crystal  space group  system  measured  functional  remark  result
amorphous In-Ga-Zn oxide (In:Ga:Zn = 1:1:4)  -  Zn atom (with a share of the trapped electrons; neighbours O at 1.87, 2.00 and 2.49 Å; nearest metal Zn at 2.48 Å; 1.58 Å from the defect) at an O vacancy holding one H (charge -1; as H on metal; the missing O was bonded to 1 In, 1 Ga and 2 Zn; nearest metals Zn at 1.6 Å, In at 1.6 Å, Zn at 2.1 Å, Zn at 2.4 Å and Ga at 2.9 Å)  -  r2SCAN  not checked against measurements; a learned potential made the glass; it may ionize in a larger cell; metals trap two of the electrons, and in HSE06 such forms are almost never as stable as charge +1; without the cell's charged background, about 0.2 eV higher per unit of positive charge; with the core hole its sign may differ  initial-state Zn 1s binding-energy shift (relative to its element's mean in the defect-free film) 0.96 eV; initial-state Zn 1s binding-energy shift (relative to the same atom without the defect) 0.62 eV
gas-phase reaction NbEtCl4 → NbCl4 + Et  -  -  -  PBE0-D3(BJ)  -  Nb-C distance to the leaving ligand in the reactant 2.154 Å; total Wiberg-Mayer bond order to the leaving ligand 0.90; relaxed force constant of the bond that breaks 172 N/m; Bader charge on the leaving ligand in the reactant -0.23 e; electronic dissociation energy to unrelaxed fragments 258 kJ/mol
clean AlN(11-20) surface  -  reaction Mg (adatom) + Al (top layer) → Mg (top layer) + Al (adatom) (an adatom's exchange into the top layer), surface supercell of 1.07 nm²  -  RPBE//r2SCAN+rVV10  not checked against measurements  activation barrier 1.46 eV; reverse barrier 0.94 eV
ZrSi2  Cmcm  r2SCAN structure, axes c < a < b  -  LAK + Boltzmann transport with a constant mean free path  not checked against measurements  transverse orbital magnetoresistance Δρ/ρ (averaged over three axes, with field times mean free path at 100 T nm) 1.5 %; transverse orbital magnetoresistance Δρ/ρ (averaged over three axes, with field times mean free path at 1000 T nm) 49 %; longitudinal orbital magnetoresistance Δρ/ρ (averaged over three axes, with field times mean free path at 100 T nm) 0.96 %; longitudinal orbital magnetoresistance Δρ/ρ (averaged over three axes, with field times mean free path at 1000 T nm) 29 %
gaseous IrBr(CO)⁺  -  doublet, cation of: bromo(carbonyl)iridium  -  ωB97X-D3(BJ)  -  Hirshfeld charge on the Ir atom 0.56 e; Hirshfeld charge on the Br atom 0.21 e; Hirshfeld charge on the carbonyl ligand 0.23 e; Hirshfeld spin population on the Ir atom 0.78; Hirshfeld spin population on the Br atom 0.23; Hirshfeld spin population on the carbonyl ligand -0.01
ZB InP  -  Te_P defect  InP (F-43m): defect level below the conduction band = 7 meV, or 0.007 eV (for Te, donor), defect level below the conduction band = 8 meV, or 0.008 eV (for Te, donor)  DD-RSH-CAM + a hydrogenic model with r2SCAN's band mass  this method missed its lab check  transition level above valence band (+1/0) 1.45 eV; transition level below conduction band (+1/0) 0.00 eV
clean NiSi(010) (Pnma setting, b the shortest axis)  -  surface Si atom (bonded to 4 Ni and Si, and to O of the adsorbate; level with the adsorbate-free surface's top heavy atom) beside intact adsorbed EtCOOH, areal coverage of 0.89 per square nanometer  -  PBEsol ΔSCF on r2SCAN+rVV10 geometries  its lab check passed, but had no case like this; the thin slab distorts; the surface is metastable, as it has a lower form; at best metastable, as a reacted form is lower; a bond of the surface opens  core-level Si 2p3/2 binding energy (from the Fermi level, calibrated to one measured line) 99.87 eV; core-level Si 2p3/2 binding-energy shift (relative to the substrate's own line) 0.11 eV
N2H4 coadsorbed with EtCp on Ru(0001) (EtCp preadsorbed at 1.3 nm⁻²)  -  A = 1.59 nm²  -  optB88-vdW//rev-vdW-DF2  the same calculation in rev-vdW-DF2 missed its lab check on clean surfaces  adsorption energy (negative if bound) -1.41 eV
SiBr3_ads → SiBr2_ads + Br_ads on silicon-terminated TaSi2(10-12)  -  -  -  optB88-vdW//rev-vdW-DF2  not checked against measurements  reaction energy (each species adsorbed separately) -0.30 eV
cleavage of Si(CH3)(OC(CH3)(CHC(CH3)(O))) adsorbed on Co(0001) into surface-bound SiOC(CH3)(CHC(CH3)(O)) and CH3 fragments  -  -  -  harmonic transition-state theory on r2SCAN+rVV10//rev-vdW-DF2  the same calculation in rev-vdW-DF2 missed its lab check on barriers  log10 of the forward rate constant in s⁻¹ (200 °C) -9.7; log10 of the forward rate constant in s⁻¹ (300 °C) -5.7; log10 of the forward rate constant in s⁻¹ (400 °C) -2.9; log10 of the backward rate constant in s⁻¹ (300 °C, per site at unit coverages) 1.2
gas-phase reaction Ir(iPr-amd)(chd) → Ir(chd) + iPr-amd  -  chd: 1,3-cyclohexadiene, iPr-amd: N,N'-diisopropylacetamidinato  -  a collision-limit estimate on PBE0-D3(BJ)  not checked against measurements  log10 of an upper bound on the high-pressure rate constant in s⁻¹ (200 °C) -32.4; log10 of an upper bound on the high-pressure rate constant in s⁻¹ (300 °C) -23.0; log10 of an upper bound on the high-pressure rate constant in s⁻¹ (400 °C) -16.4
non-crystalline HfOF2  -  reaction HfCl* + F* + SiCl4(g) → HfCl2* + SiFCl3(g) at a top Hf atom (originally bonded to 6 F), cell area 1.39 nm²  -  HSE06-D3(BJ)//r2SCAN+rVV10  not checked against measurements; one site of one small amorphous model  reaction energy of the ligand's uptake -0.41 eV
gaseous AlF2Cl  -  name: chlorodifluoroaluminium  -  r2SCAN-D4//ωB97X-D3(BJ)  -  adiabatic ionization energy 12.13 eV
gaseous TiClBr⁺  -  doublet, cation of: bromochlorotitanium  -  ωB97X-D3(BJ)  -  harmonic wavenumber (mode 1 of 3 in ascending order) 73 cm-1; harmonic wavenumber (mode 2 of 3 in ascending order) 397 cm-1; harmonic wavenumber (mode 3 of 3 in ascending order) 549 cm-1
the reaction CH3CH* → CH3C* + H* on Mo(321)  -  -  -  rev-vdW-DF2  not checked against measurements  reaction energy (each species adsorbed separately) -0.79 eV
gaseous LaFCl  -  name: chlorofluorolanthanum  -  ωB97M-V//ωB97X-D3(BJ)  not checked against measurements  adiabatic electron affinity 1.11 eV
Ti at the Σ5 (210)[001] symmetric tilt grain boundary of Ir (fcc)  -  replacing Ir, 6.05 solute atoms per nm²  -  r2SCAN  -  shortest Ti-Ir distance 2.56 Å; Bader charge of the Ti solute 1.61 e; expansion normal to the boundary, relative to the clean one -0.02 Å
AlNi  Pm-3m, No. 221  self-supporting film (orientation (110), thickness 3.04 nm), slab of 15 atomic layers, ordered H adlayer (8.6 atoms/nm²) on the top surface, 300 K, transport along [001], projected onto atomic spheres  -  r2SCAN  -  share of the ballistic conductance (layer 12 from the top, Al/Ni) 6.7 %; share of the ballistic conductance (layer 13 from the top, Al/Ni) 7.1 %; share of the ballistic conductance (layer 14 from the top, Al/Ni) 7.2 %; share of the ballistic conductance (layer 15 from the top, Al/Ni) 8.8 %
single P atom adsorbed on a suspended 2H-MoS2 monolayer  -  -  -  rev-vdW-DF2  -  most stable charge with Fermi level in mid gap 0.00 e
F on O's site in amorphous In-Ga oxide (In:Ga = 3:1)  -  charge +1, as a fluoride ion, with F bonded to In at 2.26 Å, In at 2.30 Å, In at 2.30 Å, In at 2.43 Å  -  r2SCAN  a learned potential made the glass  highest harmonic wavenumber of the defect's atoms, with the host held 346 cm-1; Bader charge of that F -0.81 e
fluorinated β-Ga2O3(010), with 11.6 F per nm²  -  reaction Ga(C2H5)* + F* + Zn(C2H5)2(g) → Ga(C2H5)2* + ZnF(C2H5)(g) at a top Ga atom (originally bonded to 3 F and 2 O), 1.37 nm² cell  -  rev-vdW-DF2//r2SCAN+rVV10  not checked against measurements; a state may be metastable; the surface is metastable, as it has a lower form  reaction energy of the ligand's uptake 0.60 eV
isolated Mo adatom on 2 ML of pseudomorphic Ru on Cu(111)  -  -  -  r2SCAN+rVV10  this method missed its lab check on metal adatoms; the adatom is partly embedded, or the surface buckles under it; probably depends on the cell's size; the slab's magnetism may be an artefact; the added element's arrangement is assumed  adsorption energy from the free atom (negative if bound) -7.030 eV
the reaction H2* + Cl* → HCl* + H* on Ni(111)  -  -  -  RPBE//rev-vdW-DF2  not checked against measurements  reaction energy (each species adsorbed separately) 0.66 eV
Ag  Fm-3m, No. 225  Rh solute–vacancy exchange jump into a neighboring Ag site, migration path of 2.9 Å, initial-to-final site vector (0, 0.5, 0.5) in crystal coordinates  -  PBEsol + a wind-force scattering model  the same calculation in r2SCAN missed its lab check  electron-wind coefficient K, the wind's effective charge times the resistivity (negative if pushed along the electron flow) (current along the jump) -349 μΩ cm